DFT results

Compound	Symmetry	Case	Functional	Remark	Result
La4Ni3Bi8	P-4m2	-	PBEsol	-	DOS within ~0.4 eV of EF 0.685 states/eV per atom
Al2GaInN4	P-42c	-	HLE17	-	computed widest band gap in the vicinity of the Fermi level 2.537 eV; computed highest occupied to lowest unoccupied eigenvalue gap 2.537 eV
Ca2MgSbBi	Cmc2_1	neutral calcium antisite on the magnesium site, supercell size: 30 atoms	HISS	-	computed widest band gap in the vicinity of the Fermi level 1.047 eV; computed highest occupied to lowest unoccupied eigenvalue gap 1.047 eV
NiIrGe2	Pmc2_1	(110)-oriented surface, t_film = 9.1 Å	r2SCAN	-	avg. NN distance rNN 2.371 Å; vertical distance between the film's topmost and bottommost nuclei 7.743 Å; minimum interatomic distance 2.324 Å
CrZr2LaN4	P2_1/m	neutral chromium vacancy, supercell size: 32 atoms	PBEsol	-	DOS within ~0.4 eV of EF 0.438 states/eV per atom
InAgAuY	-	slab cut parallel to the (110) plane, with a thickness of about 10 Å	HSE06	-	vacuum work function 3.9 eV
Mo5W2Nb	I4/mmm	-	PET-OMAD-S (machine-learned potential)	-	atomic volume 16 Å³ per atom
Sn5Ag	Cmmm	(100)-oriented surface, t_film = 10.0 Å	PBEsol	doubtful	DOS within ~0.2 eV of EF 0.461 states/eV per atom